formula & space group & theory & result & experimental value \\
\hline
TiN: the TiN(001) surface with 1 Cl, 1 O and 1 H added, and 1 Ti removed, structure ea5ec0 & - & PBEsol & energy change from the start 1.13 eV & - \\
rhombohedral Li$_{2}$Sr$_{3}$P$_{2}$ & R$\bar{3}$m & BEEF-vdW & density ρ 2.92 g/cm3; DOS at the Fermi level 0.16 per eV per atom & - \\
breithauptite (nickel monoantimonide) & - & PBE & density ρ 8.49 g/cm3; cohesive energy (E$_{coh}$) 3.98 eV/atom; DOS at the Fermi level 0.55 per eV per atom & density 8.23 g/cm³ (hexagonal) \\
orthorhombic CaLa$_{2}$Ir$_{3}$Sn$_{3}$ & Amm2 & PBE & density ρ 10.07 g/cm3; cohesive energy (E$_{coh}$) 5.37 eV/atom; DOS at the Fermi level 0.47 per eV per atom & - \\
orthorhombic Zr$_{2}$Ga$_{3}$ (111) & Fdd2 & r2SCAN & γ$_{surf}$ 1.8 J/m^2 & - \\
tetragonal LaPtGe (103) & I4$_{1}$md & r2SCAN & γ$_{surf}$ 1.2 J/m^2 & - \\
Ca2ScP2I & P-3m1 & r2SCAN & density ρ 3.42 g/cm3; E$_{compound}$ − E$_{competing}$ phases 68 meV atom⁻¹; cohesive energy (E$_{coh}$) 4.29 eV/atom & - \\
SiC: 4H-SiC with 3 Cl and 1 Si added, in charge state +2, structure 3f28f6 & - & PBEsol & energy change from the start -2.39 eV & - \\